Formula & Symmetry & System & Functional & Remark & K0 [GPa] \\
\hline
Cu9AuSn2 & P4/mmm & on the lattice of Pd9AuSn2 & PET-OMat-S (machine-learned potential) & - & 43 \\
Mg4Ta2Ni3Pd3 & #123 & lattice parameters set to Mg4Ta2Pd3Pt3 values & PBEsol & - & 90 \\
Pd5Al3 & #65 & - & EAM (force field) & doubtful: it relaxed to a cell whose proportions differ from the given one's by over 8% & 136 \\
Zn4Hg3Se3Te4 & #160 & - & Stillinger-Weber (force field) & - & 54 \\
Ni7Li3 & #12 & - & MACE-MPA-0 (machine-learned potential) & - & 117 \\
La3CuO6 & #10 & - & PBEsol & - & 131 \\
ordered Hg0.2Zn0.8S0.6Se0.4 & #44 & - & HSE06 & - & 66 \\
Cu2NiSn3 & Cmmm & - & PBEsol & - & 100 \\
Sc5HfLi4 & #123 & - & PBEsol & - & 38 \\
ordered LaNiSn0.5Si0.5N & #99 & - & r²SCAN & - & 127 \\
Y4SeS2 & #166 & - & LDA & - & 86 \\
Mg4PdPt2 & #166 & - & HSE06 & - & 92 \\